Relaxed structures from a DFT study of C on As's site next to Te on As's site in GaAs (F-43m)

They can include metastable forms, forms that only their symmetry keeps from distorting, and reference structures, such as a clean host or a free molecule. Many lattices were held, and may come from another functional. Learned potentials proposed many of the starting structures, and made any amorphous part.

A supercell with the defect (30 As, 1 C, 32 Ga and 1 Te atoms), relaxed in r2SCAN:
64
Lattice="0 0 -11.3358 11.3362 0 0 0 -11.3362 0" pbc="T T T"
Ga 8.542 -8.543 -11.33
Ga 5.783 -5.783 -11.22
As 1.388 -9.969 -9.981
As 1.396 -4.179 -9.97
As 4.179 -1.397 -9.97
As 9.968 -1.39 -9.981
As 7.081 -9.922 -9.92
As 4.23 -7.107 -9.894
As 9.921 -7.082 -9.92
As 7.107 -4.231 -9.894
Ga 2.812 -11.314 -8.514
Ga 0 -8.523 -8.527
Ga 5.666 -8.515 -8.485
Ga 8.515 -5.667 -8.485
Ga 2.813 -5.622 -8.528
Ga 5.623 -2.812 -8.528
Ga 11.315 -2.813 -8.513
Ga 8.523 0 -8.528
As 4.234 -9.924 -7.084
As 9.918 -9.919 -7.085
As 1.407 -7.074 -7.088
As 7.082 -7.083 -7.083
As 4.234 -4.234 -7.091
As 9.923 -4.235 -7.084
As 1.403 -1.403 -7.085
As 7.073 -1.407 -7.087
Ga 2.811 -8.535 -5.657
Ga 8.495 -8.5 -5.668
Ga 5.655 -5.655 -5.688
Ga 2.822 -2.823 -5.663
Ga 8.534 -2.812 -5.657
Ga 5.629 -11.329 -5.648
Ga 11.325 -11.325 -5.646
Ga 11.327 -5.631 -5.648
As 4.253 -7.107 -4.275
As 7.107 -4.255 -4.275
As 1.428 -9.974 -4.193
As 7.077 -9.922 -4.248
As 9.92 -7.082 -4.25
As 1.372 -4.161 -4.205
As 4.159 -1.374 -4.204
As 9.974 -1.429 -4.193
Ga 2.704 -5.767 -2.96
Ga 5.767 -2.705 -2.96
Ga 8.528 -11.319 -2.842
Ga 5.629 -8.54 -2.827
Ga 11.318 -8.528 -2.841
Ga 8.541 -5.631 -2.829
Ga 0.205 -2.586 -2.599
Ga 2.585 -0.206 -2.598
As 4.178 -9.977 -1.436
As 9.97 -9.972 -1.401
As 1.387 -7.106 -1.404
As 7.12 -7.12 -1.434
Te 4.211 -4.211 -1.396
As 9.976 -4.179 -1.437
C 1.373 -1.375 -1.423
As 7.105 -1.387 -1.404
Ga 0.19 -0.192 -0.224
Ga 2.473 -2.474 -0.119
Ga 5.639 -11.314 -0.005
Ga 2.831 -8.528 -0.001
Ga 11.314 -5.64 -0.005
Ga 8.528 -2.832 -0.002

A supercell with the defect (30 As, 1 C, 32 Ga and 1 Te atoms), relaxed in HSE06:
64
Lattice="0 0 -11.3358 11.3362 0 0 0 -11.3362 0" pbc="T T T"
Ga 8.542 -8.542 -11.332
Ga 5.781 -5.781 -11.223
As 1.386 -9.97 -9.983
As 1.398 -4.179 -9.97
As 4.178 -1.399 -9.97
As 9.969 -1.387 -9.982
As 7.081 -9.92 -9.92
As 4.23 -7.105 -9.896
As 9.92 -7.081 -9.92
As 7.105 -4.23 -9.896
Ga 2.812 -11.315 -8.513
Ga 0 -8.524 -8.528
Ga 5.667 -8.513 -8.486
Ga 8.513 -5.667 -8.486
Ga 2.813 -5.623 -8.528
Ga 5.623 -2.813 -8.528
Ga 11.315 -2.813 -8.512
Ga 8.523 0 -8.528
As 4.235 -9.923 -7.085
As 9.918 -9.919 -7.085
As 1.407 -7.074 -7.088
As 7.083 -7.083 -7.083
As 4.235 -4.236 -7.091
As 9.923 -4.236 -7.085
As 1.404 -1.404 -7.084
As 7.074 -1.407 -7.088
Ga 2.811 -8.536 -5.657
Ga 8.497 -8.501 -5.667
Ga 5.657 -5.658 -5.686
Ga 2.825 -2.826 -5.663
Ga 8.536 -2.812 -5.656
Ga 5.629 -11.331 -5.648
Ga 11.326 -11.327 -5.646
Ga 11.329 -5.631 -5.648
As 4.253 -7.107 -4.274
As 7.107 -4.254 -4.274
As 1.429 -9.975 -4.192
As 7.076 -9.923 -4.248
As 9.921 -7.081 -4.25
As 1.371 -4.159 -4.204
As 4.158 -1.373 -4.204
As 9.974 -1.43 -4.192
Ga 2.703 -5.765 -2.96
Ga 5.765 -2.704 -2.96
Ga 8.527 -11.321 -2.841
Ga 5.628 -8.543 -2.828
Ga 11.32 -8.528 -2.841
Ga 8.543 -5.63 -2.829
Ga 0.208 -2.584 -2.596
Ga 2.584 -0.208 -2.596
As 4.177 -9.977 -1.436
As 9.97 -9.971 -1.402
As 1.387 -7.104 -1.402
As 7.118 -7.119 -1.436
Te 4.208 -4.208 -1.396
As 9.977 -4.178 -1.437
C 1.374 -1.375 -1.423
As 7.104 -1.388 -1.402
Ga 0.192 -0.193 -0.229
Ga 2.47 -2.471 -0.119
Ga 5.639 -11.315 -0.003
Ga 2.831 -8.529 0
Ga 11.314 -5.638 -0.003
Ga 8.528 -2.832 0

A supercell with the defect (30 As, 1 C, 32 Ga and 1 Te atoms), relaxed in PBEsol:
64
Lattice="0 0 -11.3358 11.3362 0 0 0 -11.3362 0" pbc="T T T"
Ga 8.543 -8.543 -11.33
Ga 5.782 -5.782 -11.223
As 1.385 -9.971 -9.985
As 1.396 -4.175 -9.974
As 4.174 -1.398 -9.974
As 9.971 -1.386 -9.986
As 7.081 -9.921 -9.92
As 4.229 -7.106 -9.894
As 9.921 -7.081 -9.92
As 7.106 -4.23 -9.894
Ga 2.812 -11.315 -8.513
Ga 0 -8.524 -8.527
Ga 5.668 -8.513 -8.486
Ga 8.513 -5.668 -8.486
Ga 2.811 -5.621 -8.53
Ga 5.621 -2.811 -8.53
Ga 11.315 -2.812 -8.513
Ga 8.525 0 -8.528
As 4.235 -9.924 -7.086
As 9.92 -9.92 -7.084
As 1.406 -7.073 -7.088
As 7.083 -7.083 -7.082
As 4.233 -4.234 -7.092
As 9.923 -4.235 -7.085
As 1.403 -1.403 -7.084
As 7.073 -1.407 -7.088
Ga 2.813 -8.534 -5.657
Ga 8.497 -8.502 -5.666
Ga 5.656 -5.656 -5.688
Ga 2.823 -2.825 -5.663
Ga 8.534 -2.813 -5.657
Ga 5.627 -11.331 -5.645
Ga 11.327 -11.327 -5.642
Ga 11.328 -5.63 -5.645
As 4.255 -7.107 -4.275
As 7.106 -4.255 -4.275
As 1.436 -9.977 -4.19
As 7.077 -9.926 -4.246
As 9.921 -7.083 -4.249
As 1.368 -4.155 -4.202
As 4.152 -1.371 -4.202
As 9.977 -1.436 -4.19
Ga 2.704 -5.764 -2.96
Ga 5.763 -2.704 -2.959
Ga 8.53 -11.323 -2.839
Ga 5.628 -8.544 -2.828
Ga 11.322 -8.53 -2.84
Ga 8.543 -5.629 -2.83
Ga 0.21 -2.582 -2.592
Ga 2.582 -0.211 -2.592
As 4.174 -9.98 -1.439
As 9.974 -9.974 -1.397
As 1.386 -7.105 -1.401
As 7.121 -7.121 -1.437
Te 4.207 -4.207 -1.393
As 9.979 -4.175 -1.44
C 1.372 -1.372 -1.426
As 7.104 -1.387 -1.4
Ga 0.197 -0.197 -0.229
Ga 2.468 -2.468 -0.126
Ga 5.638 -11.313 -0.004
Ga 2.832 -8.528 -0.001
Ga 11.313 -5.638 -0.004
Ga 8.528 -2.832 -0.001

A supercell with the defect (30 As, 1 C, 32 Ga and 1 Te atoms), relaxed in RPBE:
64
Lattice="0 0 -11.3358 11.3362 0 0 0 -11.3362 0" pbc="T T T"
Ga 8.542 -8.542 -11.332
Ga 5.782 -5.782 -11.223
As 1.382 -9.971 -9.985
As 1.403 -4.178 -9.973
As 4.178 -1.403 -9.973
As 9.971 -1.382 -9.986
As 7.081 -9.921 -9.92
As 4.227 -7.106 -9.893
As 9.921 -7.081 -9.92
As 7.106 -4.227 -9.893
Ga 2.812 -11.315 -8.515
Ga 0.001 -8.523 -8.527
Ga 5.668 -8.512 -8.487
Ga 8.513 -5.668 -8.486
Ga 2.81 -5.621 -8.528
Ga 5.621 -2.809 -8.528
Ga 11.316 -2.812 -8.515
Ga 8.524 -0.002 -8.528
As 4.235 -9.924 -7.087
As 9.919 -9.92 -7.084
As 1.406 -7.073 -7.086
As 7.083 -7.083 -7.083
As 4.234 -4.234 -7.091
As 9.924 -4.235 -7.087
As 1.402 -1.403 -7.085
As 7.073 -1.407 -7.086
Ga 2.812 -8.534 -5.658
Ga 8.496 -8.502 -5.667
Ga 5.655 -5.656 -5.688
Ga 2.821 -2.826 -5.663
Ga 8.534 -2.812 -5.657
Ga 5.626 -11.333 -5.646
Ga 11.326 -11.326 -5.642
Ga 11.328 -5.63 -5.645
As 4.256 -7.106 -4.275
As 7.106 -4.257 -4.275
As 1.439 -9.977 -4.19
As 7.077 -9.926 -4.248
As 9.921 -7.083 -4.249
As 1.363 -4.154 -4.201
As 4.15 -1.369 -4.202
As 9.977 -1.439 -4.189
Ga 2.703 -5.763 -2.96
Ga 5.763 -2.703 -2.96
Ga 8.529 -11.322 -2.841
Ga 5.628 -8.543 -2.827
Ga 11.322 -8.529 -2.841
Ga 8.543 -5.629 -2.828
Ga 0.209 -2.583 -2.593
Ga 2.583 -0.21 -2.594
As 4.175 -9.979 -1.443
As 9.973 -9.974 -1.396
As 1.386 -7.104 -1.399
As 7.121 -7.121 -1.439
Te 4.208 -4.209 -1.391
As 9.979 -4.175 -1.443
C 1.374 -1.374 -1.424
As 7.104 -1.387 -1.399
Ga 0.194 -0.194 -0.228
Ga 2.473 -2.473 -0.124
Ga 5.637 -11.313 -0.004
Ga 2.833 -8.528 -0.001
Ga 11.313 -5.637 -0.004
Ga 8.528 -2.833 -0.001
